Calculated properties

We ran r2SCAN+rVV10 on NbK₂P₂ in Ibam, no. 72 (remark: the magnetic order is undecided) and found that its net magnetization is 0.00 μB per atom.

We ran r2SCAN+D4 on BiAgSeS in Cmc2₁, no. 36 and found that its net magnetization is 0.00 μB per atom.